Calculations on CdPd8Te6 in Pm (middle pair) with HSE06 yield a D(E) averaged from about 0.4 eV below to about 0.4 eV above EF of 0.370 states/eV per atom. With PBEsol, we obtain for tetragonal K3InBr4 in I4/mmm, tetragonal a heat of formation of -1.56 eV/atom. With PBEsol, we obtain for the (010) monoclinic Rb2AgCl7 surface in C2/m, monoclinic (thickness t = 10.3 Å) an E_vac − E_CBM of 6.04 eV. With PBEsol, we obtain for the W_Mo defect in hexagonal Nb2Mo2AlC3 in P63/mmc, hexagonal (25% W doping) a D(E) averaged from about 0.4 eV below to about 0.4 eV above EF of 0.462 states/eV per atom. Calculations on monoclinic VSn2TaTe5Se3 in Pm, monoclinic with PBEsol+DMFT yield a largest long-lived d-shell local moment in the paramagnetic state of 0.863 μB, a maximum instantaneous local moment of a d shell of 2.025 μB and a quasiparticle mass renormalization of 1.366. Calculations on the Nb_Hf defect in tetragonal Hf2Ge in I4/mcm, tetragonal (1/16 substitution) with HSE06 yield a D(E) averaged from about 0.4 eV below to about 0.4 eV above EF of 0.287 states/eV per atom. With PBEsol, we obtain for rhombohedral Mg3VRh4 in R-3m, rhombohedral a D(E) averaged from about 0.4 eV below to about 0.4 eV above EF of 0.469 states/eV per atom. Calculations on monoclinic BaSeP2O8 in C2/m, monoclinic with BLYP+D3 yield a mean atomic volume of 14.2 Å³/atom. With r2SCAN, we obtain for monoclinic Sc6O5 in C2/m, monoclinic a mean atomic volume of 12.1 Å³/atom. With MACE-MPA-0 (machine-learned potential), we obtain for monoclinic Cs4Pd2TeSe3 in Pm, monoclinic a bulk modulus K of 24 GPa. Calculations on hexagonal Ba4Nb2O9 in P63/m, hexagonal with N12-SX yield a calculated widest DOS gap near the Fermi level EF of 5.285 eV and a calculated E_LUMO − E_HOMO of 5.285 eV. With WC, we obtain for the (101) tetragonal CaLa2Pd2 surface in P4/mbm, tetragonal (thickness t = 12.7 Å) a workfunction of 2.09 eV. With PBEsol, we obtain for Au2Cu3InSn6 in P-3m1 a heat of formation of -0.09 eV/atom. With PET-OMat-S (machine-learned potential), we obtain for cubic Ge5Sb3 in Pm-3m, cubic an arithmetic mean of the Voigt and Reuss shear moduli of 17.22 GPa, a Hill Young's modulus EH of 45.72 GPa, a highest zone-center phonon frequency of the computed cell of 130.7 cm⁻¹, a Poisson's ratio (Voigt–Reuss–Hill average) of 0.328, a longitudinal acoustic velocity (polycrystalline average) of 3.235 km s⁻¹ and a polycrystalline shear wave velocity of 1.637 km s⁻¹. With LDA, we obtain for L12 Au3Cu a D(E) averaged from about 0.4 eV below to about 0.4 eV above EF of 0.258 states/eV per atom. Calculations on a sheet of HfPt4S2Se8 in Cm (1 layer) with rVV10 yield a cleavage energy of 0.42 J/m^2.